DFT results

hexagonal La3Rh2NiSn3 in P-62m, no. 189 by PET-OMat-S (machine-learned potential) → elastic constant C44 47.07 GPa, Poisson's ratio from the Hill-averaged bulk and shear moduli 0.302, speed of sound (longitudinal, polycrystalline) 4.110 km s⁻¹, S-wave velocity of the polycrystalline material 2.190 km s⁻¹, Debye temperature Θ_D from the average sound velocity 256.4 K
tetragonal Ac4Ag4O4SeS3 in I4mm, no. 107 by MACE-MPA-0 (machine-learned potential) → elastic constant C44 26.28 GPa, maximum zone-centre phonon frequency ω_max of the modelled cell 474.4 cm^-1, Poisson's ratio from the Hill-averaged bulk and shear moduli 0.299, speed of sound (longitudinal, polycrystalline) 3.837 km s⁻¹, S-wave velocity of the polycrystalline material 2.054 km s⁻¹, Debye temperature Θ_D from the average sound velocity 249.3 K
CaZnSiGeN4 in I-4 by MACE-MPA-0 (machine-learned potential) → elastic constant C44 112.0 GPa, maximum zone-centre phonon frequency ω_max of the modelled cell 792.7 cm^-1, mixing enthalpy with respect to I-4 CaZnSi2N4 and I-4 CaZnGe2N4 17.74 meV per atom, Poisson's ratio from the Hill-averaged bulk and shear moduli 0.310, speed of sound (longitudinal, polycrystalline) 7.303 km s⁻¹, S-wave velocity of the polycrystalline material 3.829 km s⁻¹
tetragonal Li3PO4 in I-42m, no. 121 by DFT (PBEsol) → elastic constant C44 63.03 GPa, Poisson's ratio from the Hill-averaged bulk and shear moduli 0.261, speed of sound (longitudinal, polycrystalline) 7.399 km s⁻¹, S-wave velocity of the polycrystalline material 4.209 km s⁻¹, Debye temperature Θ_D from the average sound velocity 654.8 K
tetragonal CsBrF in I4/mmm, no. 139 by SevenNet-l3i5 (machine-learned potential) → elastic constant C44 3.87 GPa, Poisson's ratio from the Hill-averaged bulk and shear moduli 0.310, speed of sound (longitudinal, polycrystalline) 2.307 km s⁻¹, S-wave velocity of the polycrystalline material 1.211 km s⁻¹, Debye temperature Θ_D from the average sound velocity 125.7 K
CaRh3Ge2 in P6/mmm by DFT (PBEsol) → elastic constant C44 86.56 GPa, Poisson's ratio from the Hill-averaged bulk and shear moduli 0.271, speed of sound (longitudinal, polycrystalline) 5.718 km s⁻¹, S-wave velocity of the polycrystalline material 3.205 km s⁻¹, Debye temperature Θ_D from the average sound velocity 414.9 K
tetragonal Zr5RuCo4 in P4/mmm, no. 123 by MACE-MPA-0 (machine-learned potential) → elastic constant C44 31.74 GPa, Poisson's ratio from the Hill-averaged bulk and shear moduli 0.366, speed of sound (longitudinal, polycrystalline) 4.882 km s⁻¹, S-wave velocity of the polycrystalline material 2.248 km s⁻¹, Debye temperature Θ_D from the average sound velocity 295.8 K
rhombohedral NbSe2H in R3m, no. 160 by r²SCAN+D3(BJ) → elastic constant C44 13.88 GPa, Poisson's ratio from the Hill-averaged bulk and shear moduli 0.236
tetragonal Pd4CuAl3 in P4/mmm, no. 123 by PET-OMAD-S (machine-learned potential) → elastic constant C44 80.05 GPa, Poisson's ratio from the Hill-averaged bulk and shear moduli 0.392, speed of sound (longitudinal, polycrystalline) 4.913 km s⁻¹, S-wave velocity of the polycrystalline material 2.073 km s⁻¹, Debye temperature Θ_D from the average sound velocity 291.4 K
tetragonal Co2NiAg in I4/mmm, no. 139 by EAM (force field) → elastic constant C44 65.13 GPa, Poisson's ratio from the Hill-averaged bulk and shear moduli 0.371
hexagonal Hf6CuTe2 in P-62m, no. 189 by MACE-MPA-0 (machine-learned potential) → elastic constant C44 63.40 GPa, Poisson's ratio from the Hill-averaged bulk and shear moduli 0.337, speed of sound (longitudinal, polycrystalline) 3.816 km s⁻¹, S-wave velocity of the polycrystalline material 1.893 km s⁻¹, Debye temperature Θ_D from the average sound velocity 230.2 K
tetragonal ZnIn2S4 in P-42m, no. 111 by PET-OMat-S (machine-learned potential) → elastic constant C44 31.04 GPa, maximum zone-centre phonon frequency ω_max of the modelled cell 313.1 cm^-1, Poisson's ratio from the Hill-averaged bulk and shear moduli 0.272, speed of sound (longitudinal, polycrystalline) 4.154 km s⁻¹, S-wave velocity of the polycrystalline material 2.326 km s⁻¹, Debye temperature Θ_D from the average sound velocity 264.5 K